We ran PBEsol on Mg-Hf co-doped wurtzite AlN with 8.33% Mg and 8.33% Hf on the cation sites ((0001) film at +3% biaxial strain, one quasi-random Al40Mg4Hf4N48 cell, single domain) (remark: not checked against measurements) and found that its piezoelectric constant e33 is 2.95 C/m², its piezoelectric constant e31 is -0.59 C/m², its piezoelectric constant e15 is -0.13 C/m² and its piezoelectric constant e31,f of a clamped film is -2.38 C/m².

We ran G0W0 from r2SCAN + r2SCAN relaxation energies on Rh replacing Si in orthorhombic disilicon dinitride oxide (Si₂ON₂) in Cmc2₁ (remark: less sure for a partly filled d or f shell; the host's gap may be too narrow; not converged with the cell's size; not checked against measurements) and found that its transition level above valence band (+1/0) is 1.94 eV, its transition level above valence band (0/-1) is 3.55 eV and its transition level above valence band (-1/-2) is 4.73 eV.

When Gd-doped antipolar orthorhombic Pbca Hf₀.₅Zr₀.₅O₂ with 6.25% Gd on the cation sites and 1.56% charge-compensating O vacancies on the O sites (clamped to the polar phase's (111) plane at +3% biaxial strain, in its own lowest orientation, one quasi-random Hf15Zr15Gd2O63 cell) is calculated with LDA (remark: not checked against measurements), the shortest edge of the pseudocubic cell is 5.080 Å, the middle edge of the pseudocubic cell is 5.086 Å and the longest edge of the pseudocubic cell is 5.255 Å.

We ran HSE06 on r2SCAN geometries on an In atom (bonded to 5 O; 2.63 Å from the defect) at interstitial H (charge -1; as a hydroxyl; nearest metals Ga at 2.4 Å, Ga at 2.4 Å, In at 2.5 Å, In at 2.6 Å and Ga at 3.0 Å) in amorphous indium-gallium oxide (1:5 In:Ga) (remark: such values missed their lab check, which had only other elements; a learned potential made the glass; metals trap two of the electrons, and in HSE06 such forms are almost never as stable as charge +1; the sign means little, as η is near 1) and found that its quadrupole coupling C_Q of ¹¹⁵In is -294 MHz.

We ran r²SCAN on a F–vacancy defect pair (F_O–V_O) in monoclinic zirconium dioxide (charge +1, on the O site with 4 Zr at 2.15 to 2.27 Å and the O site with 3 Zr at 2.05 to 2.16 Å) (remark: such values missed their lab check, which had only other elements) and found that its initial-state Zr 3d binding-energy shift from the perfect crystal (one atom 1.6 Å from the defect's centre) is 0.09 eV, its initial-state Zr 3d binding-energy shift from the perfect crystal (one atom 2.7 Å from the defect's centre) is 0.01 eV, its initial-state Zr 3d binding-energy shift from the perfect crystal (one atom 2.9 Å from the defect's centre) is 0.44 eV, its initial-state Zr 3d binding-energy shift from the perfect crystal (one atom 3.0 Å from the defect's centre) is -0.27 eV, its initial-state Zr 3d binding-energy shift from the perfect crystal (one atom 3.5 Å from the defect's centre) is -0.30 eV and its initial-state Zr 3d binding-energy shift from the perfect crystal (one atom 3.6 Å from the defect's centre) is 0.34 eV.

When In substituting for Zn at an intrinsic stacking fault (ISF) on (111) in cubic zinc telluride (ZnTe) in F-43m (charge +1) is calculated with r²SCAN, the Bader charge of In (on the site nearest the fault plane) is 0.85 e, the distance from In to its nearest atom (on the site nearest the fault plane) is 2.799 Å, the Bader charge of In (far from the fault) is 0.84 e and the distance from In to its nearest atom (far from the fault) is 2.797 Å.

When Al-doped antipolar orthorhombic Pbca HfO₂ with 6.25% Al on the cation sites and 1.56% charge-compensating O vacancies on the O sites (clamped to the polar phase's (001) plane at -2% biaxial strain, in its own lowest orientation, one quasi-random Hf30Al2O63 cell) is calculated with r2SCAN+rVV10 (remark: not checked against measurements), the energy relative to the polar Pca21 film is -24.9 meV per formula unit.

We ran r2SCAN+rVV10 on a free-standing (110) film of 10 cation layers cut from zinc blende (F-43m) AlN (indexed on a 4.4 × 4.4 × 4.4 Å cell, bare) (remark: not checked against measurements; the k-mesh can miss a band edge) and found that its ionisation energy (mean of both faces) is 5.87 eV, its electron affinity (mean of both faces) is 2.62 eV and its theoretical band gap (counting any surface states) is 3.25 eV.

We ran HSE06 + Boltzmann transport with a constant mean free path on CrB-type YGe (r2SCAN structure, axes c < a < b) (remark: the same calculation in r2SCAN missed its lab check; a component's sign depends on the scattering that is assumed; so anisotropic that a polycrystal's value can lie far from the mean) and found that its ordinary weak-field Hall coefficient at 295 K (negative if electron-like) (field along a) is -0.060 ×10⁻¹⁰ m³/C, its ordinary weak-field Hall coefficient at 295 K (negative if electron-like) (field along b) is 2.18 ×10⁻¹⁰ m³/C, its ordinary weak-field Hall coefficient at 295 K (negative if electron-like) (field along c) is 5.79 ×10⁻¹⁰ m³/C and its ordinary weak-field Hall coefficient at 295 K (negative if electron-like) (averaged over directions) is 2.64 ×10⁻¹⁰ m³/C.

We ran LDA on rock-salt Al₀.₇₅Sc₀.₂₅N doped with 2.08 at.% Y (cation basis) (stress-free, one quasi-random Al35Sc12YN48 cell) (remark: not checked against measurements) and found that its lattice constant a is 4.159 Å.

When Li replacing Zr in cubic zirconium mononitride (ZrN) in Fm-3m is calculated with r²SCAN (remark: not checked against measurements), the solution energy (against bulk Li and bulk Zr) is 1.02 eV.

We ran r²SCAN on Cu at the Σ3(111)[1-10] coherent twin boundary in fcc Rh (substituting for Rh, 5.33 solute atoms per nm²) and found that its shortest Cu-Rh distance is 2.67 Å, its Bader charge of the Cu solute is 0.22 e and its expansion normal to the boundary, relative to the clean one is -0.05 Å.

We ran scalar-relativistic r2SCAN on the isolated neutral Li–As diatomic system (lowest electronic state found) and found that its energy of the next electron configuration found above the lowest (1.3 Å apart) is 0.78 eV, its energy of the next electron configuration found above the lowest (1.4 Å apart) is 0.07 eV, its energy of the next electron configuration found above the lowest (1.5 Å apart) is 0.52 eV, its energy of the next electron configuration found above the lowest (1.6 Å apart) is 0.74 eV, its energy of the next electron configuration found above the lowest (1.8 Å apart) is 0.10 eV and its energy of the next electron configuration found above the lowest (2 Å apart) is 0.30 eV.

We ran LDA on wurtzite AlN with Li on 4.17% of the cation sites and V on 4.17% of the cation sites (stress-free, one quasi-random Al44Li2V2N48 cell) (remark: the same calculation in r2SCAN+rVV10 missed its lab check) and found that its optical permittivity perpendicular to c is 4.90 and its optical permittivity along c is 5.23.

We ran HSE06 ΔSCF on r2SCAN+rVV10 geometries on a C atom (in C10H24MoN3; bonded to N and 3 C; one of 2 alike) of the adsorbed product of the step Si-H* + Mo(NtBu)2(NMe2)2 → Si-Mo(NtBu)2(NMe2)* + HNMe2 on Si(100)-(2×1), with one H on each dimer atom (coverage 0.85 per nm²) (remark: its lab check passed, but had no case like this; the product may have lower forms) and found that its core-level C 1s binding energy (from the vacuum level of the adsorbate-free surface, calibrated to one measured line) is 290.79 eV.

When Cl-atom loss on electron ionization of gaseous PCl₄ (products: PCl₃⁺ + Cl + 2 e⁻) is calculated with PBE0-D3(BJ)//ωB97X-D3(BJ) (remark: not checked against measurements), the thermochemical threshold energy at 0 K is 10.73 eV.

When a vacancy–H defect pair (V_In–Hᵢ) in monoclinic IGZO (InGaZnO₄) in P2/m (Ga and Zn ordered in rows, charge -1, spin 1/2, on the In site with 6 O at a mean 2.19 Å, about Cs symmetry, nucleus: In with 6 O at 2.10 to 2.27 Å, 2.23 Å from the atom with the most spin, mean of 2 alike) is calculated with HSE06 (remark: the isotropic part lacks core polarization), the principal ¹¹⁵In hyperfine value (smallest in size) is -74.7 MHz, the principal ¹¹⁵In hyperfine value (middle in size) is -75.8 MHz and the principal ¹¹⁵In hyperfine value (largest in size) is -81.7 MHz.

When the reaction Ni* + Cl* + Hacac(g) → Ni(acac)* + HCl(g) at a top Ni atom (originally bonded to 5 Cl) on NiCl2(10-14) (1.44 nm² cell) is calculated with rev-vdW-DF2//r2SCAN+rVV10 (remark: not checked against measurements), the reaction energy of the ligand's uptake is 0.31 eV.

We ran ωB97M-V//ωB97X-D3(BJ) on gaseous RhH2Cl (name: chlorodihydridorhodium) and found that its Rh 4d share of the extra electron's orbital in the relaxed anion is 79 %, its Rh 5s share of the extra electron's orbital in the relaxed anion is 12 %, its Cl 3p share of the extra electron's orbital in the relaxed anion is 9 % and its root-mean-square radius of the extra electron's orbital in the relaxed anion is 1.3 Å.

When the N-N pair (interstitial N) in Ir in Fm-3m (108-site supercell) is calculated with PBEsol on rescaled r2SCAN geometries (remark: not checked against measurements; the interaction reaches far, so further shells and periodic images may matter), the binding energy (of the most stable configuration found, positive if they attract) is 0.301 eV.

When an O atom (bonded to 3 In and 1 Ga; 3.61 Å from the defect) at an O vacancy (charge +2; the missing O was bonded to 2 In and 1 Ga; nearest metals Ga at 1.8 Å, In at 2.5 Å, In at 2.6 Å, In at 2.9 Å and In at 3.4 Å) in amorphous indium-gallium oxide (2:1 In:Ga) is calculated with r²SCAN (remark: not checked against measurements; a learned potential made the glass; includes a lasting rearrangement of the glass; without the cell's charged background, about 0.2 eV higher per unit of positive charge; with the core hole its sign may differ), the initial-state O 1s binding-energy shift (relative to its element's mean in the defect-free film) is 0.54 eV and the initial-state O 1s binding-energy shift (relative to the same atom without the defect) is 0.15 eV.

We ran RPBE//rev-vdW-DF2 on dissociation of adsorbed CH₃CH₂CH₂ into CH₃CH₂CH* and H* on Si-terminated NiSi₂(111) (remark: not checked against measurements) and found that its reaction energy (each species adsorbed separately) is 1.20 eV.

We ran a collision-limit estimate on ωB97M-V//PBE0-D3(BJ) on the gas-phase reaction GeCl3(NSi2H6) → GeCl3 + NSi2H6 (NSi2H6: disilylamido) (remark: not checked against measurements) and found that its log10 of an upper bound on the high-pressure rate constant in s⁻¹ (200 °C) is -20.8, its log10 of an upper bound on the high-pressure rate constant in s⁻¹ (300 °C) is -13.7 and its log10 of an upper bound on the high-pressure rate constant in s⁻¹ (400 °C) is -8.7.

When the reaction Si-CH3 + H2 → Si-H + CH4 of one molecule with one Si-CH3 bond in amorphous Si₄₀C₄₄H₆₀ (SiC:H, [H] = 42 at.%) (at one 1.88 Å bond picked for a low transition state and for a low product, with the attacked Si bonded to 2 C and 2 Si, and the leaving C to 3 H and 1 Si at angles of 108°, 109° and 114° to the bond) is calculated with r2SCAN+rVV10 (remark: not checked against measurements; the glass is a bond-switching model), the energy of the molecule beside the bond before it reacts (relative to the free gas and the empty glass) is 0.52 eV.

When the reaction CCCCC* → CCCC* + C* on Si-terminated tetragonal MoSi2(112) is calculated with RPBE//rev-vdW-DF2 (remark: not checked against measurements; the surface itself rearranges), the reaction energy (each species adsorbed separately) is 0.86 eV.

We ran r²SCAN on an H atom (neighbours Zn at 1.80 Å (which has 3 O), Zn at 1.83 Å (3 O), Zn at 1.99 Å (3 O); nearest O at 2.68 and 2.71 Å; H at 2.27 Å) at an O vacancy holding two H (charge +1; as two H on metals; the missing O was bonded to 1 In and 3 Zn; nearest metals Zn at 1.8 Å, Zn at 1.9 Å, Zn at 2.1 Å, In at 2.6 Å and Ga at 3.2 Å) in amorphous oxide with a metal composition of In:Ga:Zn = 1:1:4 (remark: a learned potential made the glass; this form is never the stable one in HSE06) and found that its isotropic ¹H hyperfine coupling is 275 MHz, its principal ¹H hyperfine value (smallest in size) is 272 MHz, its principal ¹H hyperfine value (middle in size) is 273 MHz and its principal ¹H hyperfine value (largest in size) is 279 MHz.

We ran RPBE//PBE0-D3(BJ) on the gas-phase reaction Al(dmap)(CH3)2 → Al(CH3N(CH3)CHCH(CH3)O)(CH3) + CH4 (dmap: 1-dimethylamino-2-propoxide) (remark: not checked against measurements) and found that its reaction enthalpy at 298 K is 117.8 kJ/mol.

When N replacing O in orthorhombic hafnia (HfO₂) in Pca2₁ (in its lowest form at each charge) is calculated with HSE06 (remark: not checked against measurements), the transition level above valence band (+1/0) is 1.81 eV, the pressure coefficient of the transition level's height above the valence band (+1/0) is -18 meV/GPa and the pressure coefficient of the transition level's depth below the conduction band (+1/0) is 27 meV/GPa.

We ran r2SCAN (VASP) on Y substituting for Al at an intrinsic stacking fault (ISF) on (111) in cubic aluminium phosphide (AlP) in F-43m (charge 0) (remark: not checked against measurements) and found that its segregation energy (on the site nearest the fault plane, negative if bound) is -0.161 eV and its change in the fault energy per 1% of sites (of the Al sites, estimated for a dilute random solution) is -3.4 mJ/m².

We ran r2SCAN+rVV10 on ZrO₂ in the tetragonal P42/nmc structure with Ga replacing 6.25% of the cations and F replacing 3.12% of the anions (stress-free, one quasi-random Zr30Ga2O62F2 cell) and found that its effective coordination number of F is 3.1 and its mean bond length of F is 2.232 Å.

When aqueous-phase [Ru(C₄H₁₃N₃)(H₂O)₃]3+ (octahedral, doublet, ligand bound by 3 amine N; ligand, in any protonation state: diethylenetriamine) is calculated with ωB97M-V/SMD//B3LYP-D4 with 12 explicit outer waters, the total intrinsic atomic orbital charge on the outer waters is 0.63 e.

When the gas-phase ion-pair formation e⁻ + TiCp(NH2)2 → Ti(NH2)2⁺ + Cp⁻ + e⁻ is calculated with PBE0-D3(BJ)//ωB97X-D3(BJ) (remark: not checked against measurements), the thermochemical threshold energy at 0 K is 8.75 eV.